| formula | space group | system | functional | remark | result |
|---|---|---|---|---|---|
| (103) Al₃Ta surface | I4/mmm, #139 | outer planes as cut: Al/Ta/Al/Al at depths of 0.0/0.6/1.1/1.7 Å, axes: 3.8 × 3.8 × 8.6 Å | rev-vdW-DF2 | not checked against measurements | surface energy per unit area (at mid-range chemical potentials) 2.71 J m-2; surface energy per unit area (Al-poor limit) 2.66 J m-2; surface energy per unit area (Al-rich limit) 2.77 J m-2 |
| isolated slab with 7 metal-atom layers built from bulk P21/c HfO₂ in the (001) orientation | - | bare surfaces | PBEsol in Quantum ESPRESSO on r2SCAN+rVV10 geometries | not checked against measurements | surface energy per unit area (mean of both faces) 1.69 J m-2 |
| free-standing α-Al₂O₃(10-10) slab (corundum, R-3c) with 12 cation layers | - | Miller indices referred to a 4.8 × 4.8 × 13.0 Å cell, 2 NH₃ adsorbed per 62 Å² surface cell on each side | PBEsol on r2SCAN+rVV10 geometries | not checked against measurements | surface energy per unit area (mean of both faces, relative to the crystal and free NH3 at 0 K) 1.35 J m-2; relative energy (bulk R-3c corundum plus free NH₃ at 0 K taken as zero) 216.2 meV per cation; ΔE per adsorbed NH₃ with respect to the clean film (negative when adsorption is favored) -1.816 eV |
| a free-standing (111) film of 5 cation layers cut from monoclinic (P21/c) Hf0.5Zr0.5O2 | - | Hf and Zr in alternate planes, with 3 NH3 taken up on each face per 49 Å² cell | PBEsol on r2SCAN+rVV10 geometries | not checked against measurements | surface energy per unit area (mean of both faces, relative to the crystal and free NH3 at 0 K) 0.36 J m-2; E_rel w.r.t. monoclinic P21/c bulk and NH₃(g) at 0 K 111.1 meV per cation; ΔE per adsorbed NH₃ with respect to the clean film (negative when adsorption is favored) -0.995 eV |
| a free-standing (011) film of 8 cation layers cut from monoclinic (P21/c) ZrO2 | - | at -1.5% biaxial strain, bare | HSE06 on r2SCAN+rVV10 geometries | not checked against measurements | surface energy per unit area (mean of both faces, relative to the equally strained crystal) 1.50 J m-2; total energy minus that of the strain-free bulk P21/c structure 450.3 meV per cation; E_bulk(parent crystal, same strain) − E_bulk(monoclinic P21/c, unstrained) 19.0 meV per cation; magnitude of the vacuum-level step across the film 0.00 eV |
| self-standing CeO₂(100) film of 6 cationic layers derived from the bulk Fm-3m fluorite structure | - | H₂O uptake: 1 per 29 Å² per face | one-shot HSE06 on r2SCAN+rVV10 orbitals and geometries | the same calculation in r2SCAN+rVV10 missed its lab check | surface energy per unit area (mean of both faces, relative to the crystal and free H2O at 0 K) 0.73 J m-2; ΔE per adsorbed H₂O with respect to the clean film (negative when adsorption is favored) -1.424 eV |
| a free-standing (11-20) film of 10 cation layers cut from wurtzite (P63mc) GaN | - | in-plane lattice relaxed, with areas as cut, bare | one-shot HSE06 on r2SCAN+rVV10 orbitals and geometries | not checked against measurements | surface energy per unit area (mean of both faces) 1.87 J m-2; excess energy over wurtzite bulk (P63mc) 334.4 meV per cation |
| Ir | Fm-3m | (132) surface, unreconstructed, vicinal to (111) | LDA on rescaled PBEsol geometries | not checked against measurements | surface energy per unit area 3.49 J m-2 |
| Ni2Si | Pnma | (001) surface, outer planes as cut: Ni/Si/Ni/Ni at depths of 0.0/0.4/1.0/1.7 Å, axes: 5.0 × 3.7 × 7.0 Å | r2SCAN+rVV10//rev-vdW-DF2 | not checked against measurements | surface energy per unit area 2.60 J m-2 |
| NbSi2 | P6422 | (10-11) surface, outer planes as cut: NbSi/Nb/NbSi/Si at depths of 0.0/0.6/1.2/1.7 Å | optB88-vdW//rev-vdW-DF2 | not checked against measurements | surface energy per unit area (at mid-range chemical potentials) 2.55 J m-2 |
| free-standing (110) film of 8 cation layers cut from zinc blende (F-43m) ZnO | - | indices in the a, b, c = 4.5, 4.5, 4.5 Å setting, adsorbate-free | LDA on r2SCAN+rVV10 geometries | not checked against measurements | surface energy per unit area (mean of both faces) 1.20 J m-2; excess energy over wurtzite bulk (P63mc) 286.7 meV per cation; energy of the crystal that it was cut from relative to the bulk wurtzite (P63mc) phase 13.2 meV per cation; magnitude of the vacuum-level step across the film 0.00 eV |
| Ru | P63/mmc | (6-1-50) surface, unreconstructed, terrace ending in a close pair of planes, vicinal to (10-10), second lowest-energy edge termination in PBEsol, whose least coordinated atom is Ru with 5 neighbours | RPBE on rescaled PBEsol geometries | not checked against measurements | surface energy per unit area 2.90 J m-2 |